Formula & System & Theory & Remark & Result \\
\hline
Si(001)-(2×1):H with a single Ge atom directly beneath the reaction site & reaction PH3(g) + H* → PH2* + H2(g) (exchange with a surface group; the two bonds swap partners) at a surface Si atom, 2.36 nm² simulation cell & rev-vdW-DF2//r²SCAN+rVV10 & not checked against measurements & reactant adsorption energy (negative if bound) -0.21 eV; overall reaction energy, from separated reactants to separated products -0.31 eV; ΔE$_{rxn}$ from the separated reactants to the adsorbed products, prior to desorption -0.35 eV; product desorption energy 0.04 eV \\
Si(110) with a single hydrogen atom chemisorbed on each first-layer silicon atom & etch step (*Si)(*SiH)2SiF + HCl(g) → (*Si)(*SiH)SiClF + *SiH2 (HCl breaking the Si-Si chain bond), lateral cell size: 1.25 nm² & r²SCAN+rVV10 & not checked against measurements & E$_{ads}$ of the reactant (negative if bound) -0.22 eV; reaction energy ΔE$_r$ (product relative to isolated reactants) 0.07 eV \\
amorphous SiO$_2$ with 4.1×10¹⁴ OH/cm² & reaction O-H* + SiPh(OMe)3 → O-Si(OMe)3* + C6H6 (first ligand exchange), 1.45 nm² simulation cell & rev-vdW-DF2//r²SCAN+rVV10 & not checked against measurements; one patch of a glass that a learned potential made & reactant adsorption energy (negative if bound) -1.37 eV; overall reaction energy, from separated reactants to separated products -1.87 eV; reaction energy at the most stable site found, from separated reactants to separated products -1.94 eV; ΔE$_{rxn}$ from the separated reactants to the adsorbed products, prior to desorption -2.00 eV; product desorption energy 0.13 eV \\
monoclinic HfO$_2$($\bar{1}$11) after chlorination, carrying 2.3 terminal Cl/nm² and 6.9 bridging Cl/nm² & etch step *HfCl3 + HCl(g) → *HfCl3-Cl + H (on 1 O) (HCl splitting its H-Cl bond), in-plane supercell area: 1.31 nm2 & RPBE//r²SCAN+rVV10 & not checked against measurements; includes the strain of a crowded layer & reactant adsorption energy before reaction (negative means binding) 0.04 eV; ΔE from the separated reactants to the product 1.62 eV \\
β-Si$_3$N$_4$(0001) with 6.0 surface NH$_2$ and 6.0 surface NH species per square nanometre & reaction N-H* + SiH2(NHtBu)2 → N-SiH2(NHtBu)* + tBuNH2 (first ligand exchange), 1.50 nm² simulation cell & RPBE//r²SCAN+rVV10 & not checked against measurements & reactant adsorption energy (negative if bound) 0.33 eV; overall reaction energy, from separated reactants to separated products -0.06 eV; ΔE$_{rxn}$ from the separated reactants to the adsorbed products, prior to desorption 0.18 eV; product desorption energy -0.25 eV \\
otherwise H-passivated Ge(110) surface & reaction SiHCl3(g) → SiCl3* + H* (dissociative adsorption) at two bonded surface atoms (bare Ge and bare Ge), 1.36 nm² simulation cell & r²SCAN+rVV10 & not checked against measurements & reactant adsorption energy (negative if bound) -0.39 eV; ΔE$_{rxn}$ from the separated reactants to the product -1.59 eV \\
otherwise H-covered 4H-SiC(11-20) & reaction SiH2Cl2(g) → SiH2Cl* + Cl* (dissociative adsorption; SiH2Cl goes to the C atom and Cl to the Si atom) at two bonded surface atoms (bare Si and bare C), 1.07 nm² cell & HSE06-D3(BJ)//r²SCAN+rVV10 & not checked against measurements & reactant adsorption energy (negative if bound) -0.68 eV; ΔE$_{rxn}$ from the separated reactants to the product -2.79 eV \\